First-principles data

Nb3V3O8 (space group P21/m), gap: HSE06, wavelength: 1550, thickness: 500 by r²SCAN+U -> theoretical Kane energy of the transition across the least direct gap 0.20 eV
LiMg₆Ga₂AlTe₉ (space group C222, No. 21) by r²SCAN+rVV10 -> theoretical Kane energy of the transition across the least direct gap 3.47 eV